formula  space group  system  functional  vacuum work function [eV]
chalcopyrite TlCuS2(001) surface  -  2 S termination above TlCu  r²SCAN  5.53
Y4RhPd3(011) surface  Pmm2  Y termination above Pd, Pd, Y and Y  r²SCAN  3.42
Ca5Ga3(110) surface  I4/mcm  2 Ca termination above Ca2Ga2  r²SCAN  2.86
U4Tc7Ge6(110) surface  Im-3m  half a layer of Tc termination above U2TcGe2  r²SCAN  3.59
MnV5O12(001) surface  C2  half a layer of O termination above O and O  r²SCAN  5.64
Zr2CuSb3(100) surface  P-4m2  ZrSb2 termination above ZrCuSb  r²SCAN  4.08
Sr2Mn3Sb2O2(001) surface  I4/mmm  half a layer of Sr termination above Sb  r²SCAN  1.78
HgIn4Te2Se  P2/m  (001) surface, ending in HgTe over 2 In  r²SCAN+rVV10  4.53
BiInTe2(01-12) surface  R3m  half a layer of In termination above Te  r²SCAN+rVV10  4.15
Sr2Rh3Ir  R-3m  (01-12) surface, ending in half a plane of Rh over Sr  r²SCAN  3.16
Cu2SiTe3(021) surface  Cc  Cu termination above Te, Cu, Te and Cu  r²SCAN+rVV10  4.84
HoNiSi2(100) surface  Cmcm  HoNiSi2 termination above HoNiSi2  r²SCAN  4.23
La2Fe2I(10-13) surface  P63/mmc  LaFe termination above LaFe and I  r²SCAN+rVV10  2.89
Cu2HgGeTe2Se2(110) surface  C2  Se termination above Cu  r²SCAN+rVV10  5.72
Sn5Se7  C2/m  (100) surface, ending in Se (out of SnSe) over Sn and Se  r²SCAN+rVV10  5.33
YCu4In(111) surface  F-43m  In termination above Cu  r²SCAN  4.67